DFT results

Compound; System; Theory; Remark; Result
interstitial H in amorphous Ga-Zn oxide (Ga:Zn = 5:1); 174-atom sample no. 4; HISS + transition-state theory with r2SCAN prefactors; "a learned potential made the glass; the activation energy is too high, to judge by measurements"; Arrhenius pre-exponential of the diffusivity as log10(D0 in cm²/s), q = +1, T = 100–400 °C -1.0
interstitial H in amorphous In-Ga-Zn oxide (In:Ga:Zn = 1:3:6); 154-atom sample no. 4; r2SCAN + transition-state theory; "a learned potential made the glass; the activation energy is too high, to judge by measurements"; Arrhenius pre-exponential of the diffusivity as log10(D0 in cm²/s), q = +1, T = 100–400 °C -1.9
O vacancy in a-InGaZnO4 (quench rate 270 K/ps); 168-atom model no. 6; HSE06 + transition-state theory with r2SCAN prefactors; "a learned potential made the glass; not checked against measurements"; Arrhenius pre-exponential of the diffusivity as log10(D0 in cm²/s), q = +2, T = 100–400 °C -1.2
hydrogen interstitial (H_i) in a-In-Ga-Zn-O with In:Ga:Zn = 3:1:1; 168-atom model no. 8; HISS + transition-state theory with r2SCAN prefactors; "a learned potential made the glass; the activation energy is too high, to judge by measurements"; Arrhenius pre-exponential of the diffusivity as log10(D0 in cm²/s), q = +1, T = 100–400 °C -0.7
oxygen vacancy (V_O) in amorphous indium zinc oxide with In:Zn = 1:5; 150-atom model no. 4; r2SCAN + transition-state theory; "a learned potential made the glass; not checked against measurements"; Arrhenius pre-exponential of the diffusivity as log10(D0 in cm²/s), q = +2, T = 100–400 °C -1.4
H interstitial in an amorphous Ga-Zn mixed oxide (Ga:Zn = 2:1 by moles of metal); 168-atom model no. 4; HSE06 (relaxed in HSE06) + transition-state theory with r2SCAN prefactors; "a learned potential made the glass; the activation energy is too high, to judge by measurements"; Arrhenius pre-exponential of the diffusivity as log10(D0 in cm²/s), q = +1, T = 100–400 °C -0.4
interstitial H in amorphous In2O3; 180-atom sample no. 4; HSE06 + transition-state theory with r2SCAN prefactors; "a learned potential made the glass; the activation energy is too high, to judge by measurements"; Arrhenius pre-exponential of the diffusivity as log10(D0 in cm²/s), q = +1, T = 100–400 °C -0.9
an O vacancy in amorphous In-Ga oxide (In:Ga = 1:1); 180-atom sample no. 1; HSE06 (relaxed in HSE06) + transition-state theory with r2SCAN prefactors; "a learned potential made the glass; not checked against measurements"; Arrhenius pre-exponential of the diffusivity as log10(D0 in cm²/s), q = +2, T = 100–400 °C -1.6